Compound; Symmetry; Case; Theory; Remark; Result
Cd5SSe2Te2; Cm; -; PBEsol+D3; doubtful: it includes the strain energy of another functional's geometry; formation energy per atom -0.45 eV atom⁻¹
BaNi3; P63/mmc; Y substituting for Ba, 1 in 8; GGA-PBEsol; -; average DOS within approximately ±0.4 eV of the Fermi level 1.125 states/eV per atom
SrPbSe2(110) slab; P4/mmm; film thickness 9.2 Å; HISS+SOC; -; computed bandgap energy 0.67 eV
D022 VAl3; I4/mmm; magnesium atom occupying an aluminum lattice site (site 1 of 2), on 1 of 27 sublattice sites; PET-MAD-S 1.6 (machine-learned potential); -; energy of substitution 0.94 eV
Cs2AgCl3; Pnma; neutral hydrogen in an interstitial position, 48-atom simulation cell, with respect to the elemental phases; SevenNet-0 (machine-learned potential); -; ΔEf 1.54 eV
AgScInAl; Pmmm; -; GGA-PBEsol; -; V/N 18.8 Å³/atom
ULa2O6(11-20) slab; P-3m1; film thickness 7.8 Å; BLYP; -; γ_surf 0.72 J/m^2
cubic perovskite BaNbO3; Pm-3m; Ca substituting for Ba, 1 in 8; PBEsol+DMFT; -; "largest lasting magnetic moment of any d shell in the paramagnetic regime 0.193 μB; maximum instantaneous local moment of a d shell 1.486 μB"
CrCo2; Cmcm; -; r²SCAN; -; "lattice constant a 2.459 angstrom; cell length b 12.78 angstrom; c lattice constant 3.931 angstrom; ρ 9.135 g/cm³; mean distance to the closest neighbouring atom 2.421 angstrom; smallest interatomic separation 2.417 angstrom"
Fe5Co6Si; Immm; -; r²SCAN; -; lowest ω_opt(Γ) (< 0 if imaginary) 154.2 1/cm
Ga3BN2P2; P3m1; -; r²SCAN; -; average DOS within approximately ±0.2 eV of the Fermi level 0.049 states/eV per atom
Ir7Rh3; C2/m; -; optB86b-vdW; -; average DOS within approximately ±0.2 eV of the Fermi level 1.041 states/eV per atom